DFT results

Q: What does rev-vdW-DF2//r2SCAN+rVV10 give for H2 adsorbed on amorphous SiO₂ at 4.1 OH per nm² with surface O-MoOCl₃* formed via O-H* + MoOCl₄ → O-MoOCl₃* + HCl (surface cell area 1.45 nm²) (remark: not checked against measurements; one patch of a glass that a learned potential made; the slab has a lower form)?
A: The molecular adsorption energy (negative if bound) is -0.02 eV.

Task: estimate the optB88-vdW//r2SCAN+rVV10 result for tetrakis(tert-butoxo)hafnium adsorbed on a full inhibitor layer of butanal (bound by butanal → C4H7O* + ½ H2; 4.0 per nm²) on bare W(110) (1.48 nm² cell) (remark: not checked against measurements).
Answer: molecular adsorption energy (negative if bound) -1.05 eV

Task: estimate the r2SCAN+rVV10 result for MoF6 adsorbed on amorphous Si3N4 with 4.3 F and 4.3 NH per nm² (1.16 nm² cell) (remark: not checked against measurements; one patch of a glass that a learned potential made; the slab has a lower form).
Answer: molecular adsorption energy (negative if bound) -0.63 eV

Task: estimate the optB88-vdW//r2SCAN+rVV10 result for (cyclopentadienyl)tris(dimethylamido)hafnium adsorbed on a full inhibitor layer of 1,3-dimethylimidazol-2-ylidene (bound by IMe → C5H7N2* + ½ H2; 3.8 per nm²) on bare ruthenium(0001) (surface cell area 1.57 nm²) (remark: not checked against measurements).
Answer: molecular adsorption energy (negative if bound) -0.86 eV

Task: estimate the ωB97M-V//r2SCAN+rVV10 result for hexamethyldisilazane adsorbed on amorphous HfO2 with 6.7 OH per nm² (1.19 nm² cell) (remark: not checked against measurements; one patch of a glass that a learned potential made).
Answer: molecular adsorption energy (negative if bound) -1.14 eV

Task: estimate the optB88-vdW//r2SCAN+rVV10 result for isopropoxodimethylaluminium adsorbed on a full inhibitor layer of acetylacetone (enol) (bound by Hacac + OH* → C5H7O2* + H2O; 3.6 per nm²) on a-Al₂O₃ (7.2 OH/nm²) (surface cell area 1.11 nm²) (remark: not checked against measurements; one patch of a glass that a learned potential made; the slab has a lower form).
Answer: molecular adsorption energy (negative if bound) -1.74 eV

Q: What does r2SCAN+rVV10 give for MoO2Cl2 adsorbed on a full inhibitor layer of butylamine (bound by BuNH2 → C4H10N* + ½ H2; 5.6 per nm²) on TiN (100), bare (surface cell area 1.78 nm²) (remark: not checked against measurements; it binds more strongly between the inhibitors)?
A: The molecular adsorption energy (negative if bound) is -0.65 eV.

Q: What does rev-vdW-DF2//r2SCAN+rVV10 give for MoO2Cl2 adsorbed on a full inhibitor layer of butylamine (bound by BuNH2 → C4H10N* + ½ H2; 5.9 per nm²) on bare molybdenum(110) (surface cell area 1.54 nm²) (remark: not checked against measurements; it binds more strongly between the inhibitors; the adsorbed precursor is ionized, so this holds only at about one per cell)?
A: The molecular adsorption energy (negative if bound) is -0.63 eV.